Within HSE06, a cadmium monovacancy in ordered CdTe₀.₂₅Se₀.₂₅S₀.₅ [I4̄2m, no. 121] (remark: further charges may be stable) is found to have a transition level above valence band (+2/0) of 0.53 eV, a transition level below conduction band (+2/0) of 1.06 eV, a transition level above valence band (0/-2) of 0.91 eV and a transition level below conduction band (0/-2) of 0.68 eV. A magnesium-on-vanadium antisite in VMg₂N₃ [Cmc2₁, no. 36] was studied in r²SCAN with HSE06 band edges (remark: further charges may be stable), where its transition level above valence band (-2/-3) equals 2.21 eV and its transition level below conduction band (-2/-3) equals 0.85 eV. Within r2SCAN, the complex formed by fluorine replacing oxygen and an oxygen monovacancy in α-beryllium oxide is found to have a binding energy (positive if they attract) (F_O(+1) + v_O(+2) → F_O–v_O(+3)) of -1.14 eV, a binding energy (positive if they attract) (F_O(+1) + v_O(0) → F_O–v_O(+1)) of 0.07 eV, a binding energy (positive if they attract) (F_O(0) + v_O(0) → F_O–v_O(0)) of 1.22 eV and a binding energy (positive if they attract) (F_O(-1) + v_O(0) → F_O–v_O(-1)) of 1.30 eV. Se on Mo's site in WMoSe4 [P-6m2] was studied in r²SCAN+rVV10 with HSE06 band edges (remark: further charges may be stable), where its zero phonon line (electron capture at charge 0) equals 0.79 eV, its relaxation energy (electron capture at charge 0) equals 0.05 eV, its emission peak if radiative (electron capture at charge 0) equals 0.74 eV and its emission width at 300 K (electron capture at charge 0) equals 0.12 eV. Within r²SCAN+rVV10, MnCoTe₂ [P4̄m2, no. 115] is found to have a net magnetic moment of 0.00 μB/atom. Within r²SCAN+rVV10 with HSE06 band edges, the hydrogen interstitial in DyCsS₄ [P4/nbm, no. 125] (remark: 4f levels left out) is found to have a transition level above valence band (+1/-1) of 0.34 eV and a transition level below conduction band (+1/-1) of 1.65 eV. A selenium monovacancy in SnHgAg₂Se₃S [Cm, no. 8] (site 2a at 0.65 0 0.22, in the growth that favours it most) was studied in r²SCAN+rVV10 with HSE06 band edges (remark: further charges may be stable), where its formation energy with Fermi level in mid gap equals 1.39 eV. Within HSE06, the complex formed by a substitutional germanium impurity and a substitutional indium impurity in diamond cubic silicon (remark: Ge_Si–In_Si(0) may not be converged) is found to have a binding energy (positive if they attract) (Ge_Si(0) + In_Si(0) → Ge_Si–In_Si(0)) of 0.11 eV.